First-principles data

When AlB₂N₂P (I4̄m2) ([100] axis strained uniaxially by -3.6%) is calculated with r²SCAN, the average electron effective mass is 0.34 mₑ.